CuScTe₂ (P2/m, No. 10) was studied in r²SCAN+rVV10, where its lightness (L*) equals 68, its CIE 1976 a* coordinate equals 2, its CIE 1976 b* coordinate equals -4 and its chroma (C*_ab) equals 4.
Within r²SCAN, Sr2AuSi (Amm2) is found to have a lightness (L*) of 72, a CIE 1976 a* coordinate of -3, a CIE 1976 b* coordinate of 16 and a chroma (C*_ab) of 16.
Within r²SCAN, MoAlB₄ (Immm, No. 71) is found to have a lightness (L*) of 68, a CIE 1976 a* coordinate of -2, a CIE 1976 b* coordinate of 1 and a chroma (C*_ab) of 2.
Within r²SCAN, Ba₂Sr₃Al₅Sn (P6̄m2, No. 187) is found to have a lightness (L*) of 78, a CIE 1976 a* coordinate of -3, a CIE 1976 b* coordinate of 6 and a chroma (C*_ab) of 7.
KTlAsSe3 (Pmmn) was studied in r²SCAN+rVV10, where its lightness (L*) equals 54, its CIE 1976 a* coordinate equals 0.00, its CIE 1976 b* coordinate equals 0.00 and its chroma (C*_ab) equals 0.00.
SrMgPdGe₂ (I4̄m2, No. 119) was studied in r²SCAN, where its lightness (L*) equals 70, its CIE 1976 a* coordinate equals 0.00, its CIE 1976 b* coordinate equals -4 and its chroma (C*_ab) equals 4.
Ca₅AgSn₄ (P4/mmm, No. 123) was studied in r²SCAN, where its lightness (L*) equals 82, its CIE 1976 a* coordinate equals 2, its CIE 1976 b* coordinate equals 20 and its chroma (C*_ab) equals 20.
Within r²SCAN+rVV10, Ca3LaTe4 (I4/mmm) is found to have a lightness (L*) of 48, a CIE 1976 a* coordinate of -2, a CIE 1976 b* coordinate of -12 and a chroma (C*_ab) of 12.
Within r²SCAN, NiAsSe (Pca2₁, No. 29) is found to have a lightness (L*) of 76, a CIE 1976 a* coordinate of 3, a CIE 1976 b* coordinate of -3 and a chroma (C*_ab) of 4.
SrMgNi₄ (F4̄3m, No. 216) was studied in r²SCAN, where its lightness (L*) equals 82, its CIE 1976 a* coordinate equals -1, its CIE 1976 b* coordinate equals 11 and its chroma (C*_ab) equals 11.
Within r²SCAN+rVV10, AuTeSe (P2/c, No. 13) is found to have a lightness (L*) of 84, a CIE 1976 a* coordinate of -2, a CIE 1976 b* coordinate of 9 and a chroma (C*_ab) of 9.
Within r²SCAN, LaPd6Au6 (Immm) is found to have a lightness (L*) of 78, a CIE 1976 a* coordinate of 1, a CIE 1976 b* coordinate of 4 and a chroma (C*_ab) of 4.
Within r²SCAN+rVV10, La₄PS₃ (I4/mmm, No. 139) is found to have a lightness (L*) of 42, a CIE 1976 a* coordinate of 3, a CIE 1976 b* coordinate of -18 and a chroma (C*_ab) of 18.
Within r²SCAN, MgCu2-type SrAl₂ (Fd3̄m, No. 227) is found to have a lightness (L*) of 80, a CIE 1976 a* coordinate of 6, a CIE 1976 b* coordinate of -1 and a chroma (C*_ab) of 6.
Sc₂ZnAl₅ (Pbam, No. 55) was studied in r²SCAN, where its lightness (L*) equals 83, its CIE 1976 a* coordinate equals -3, its CIE 1976 b* coordinate equals 0.00 and its chroma (C*_ab) equals 3.
Ba8PtAu4 (R-3m) was studied in r²SCAN, where its lightness (L*) equals 82, its CIE 1976 a* coordinate equals -5, its CIE 1976 b* coordinate equals 17 and its chroma (C*_ab) equals 18.